Ag in Fm-3m; r2SCAN meta-GGA; electron-phonon coupling parameter 0.140; mean free path le of conduction electrons at 300 K 49.40 nm [experimental value: electron–phonon coupling constant 0.13 (recommended thermodynamic lambda)]
B1 tantalum carbide; r2SCAN meta-GGA; electron-phonon coupling parameter 0.978; mean free path le of conduction electrons at 300 K 3.635 nm [experimental value: electron–phonon coupling constant 0.62]
B2 YAu in No. 221; r2SCAN meta-GGA; electron-phonon coupling parameter 0.566; mean free path le of conduction electrons at 300 K 4.877 nm
Re in Fm-3m; r2SCAN meta-GGA; electron-phonon coupling parameter 0.889; mean free path le of conduction electrons at 300 K 4.126 nm [experimental value: Re (phase not stated): electron–phonon coupling constant 0.46 (by McMillan's formula, from Tc and Debye temperature, mu* = 0.13)]
L12 scandium trialuminide, on the lattice of ScGa3; DFT (PBEsol) (remark: doubtful); electron-phonon coupling parameter 0.185
CrB-type nickel monoboride, -2.4% biaxial strain in the (100) plane; DFT (PBEsol); electron-phonon coupling parameter 0.191; mean free path le of conduction electrons at 300 K 13.55 nm
body-centered cubic vanadium, -0.75% biaxial strain in the (110) plane; DFT (PBEsol) (remark: doubtful); electron-phonon coupling parameter 1.595 [experimental value: unstrained V (bcc, Im-3m): electron–phonon coupling constant 0.6]
fcc Ca in Fm-3m; DFT (PBEsol) (remark: doubtful); electron-phonon coupling parameter 0.131; mean free path le of conduction electrons at 300 K 16.63 nm
B2 MgY; DFT (PBEsol) (remark: doubtful); electron-phonon coupling parameter 0.538
B2 TiRu; DFT (PBEsol); electron-phonon coupling parameter 0.140; mean free path le of conduction electrons at 300 K 34.14 nm
FeB-type titanium monosilicide in No. 62; DFT (PBEsol); electron-phonon coupling parameter 0.113; mean free path le of conduction electrons at 300 K 16.07 nm
RuAl (ruthenium aluminide) in No. 221, on the lattice of RuSi; DFT (PBEsol); electron-phonon coupling parameter 0.337; mean free path le of conduction electrons at 300 K 10.62 nm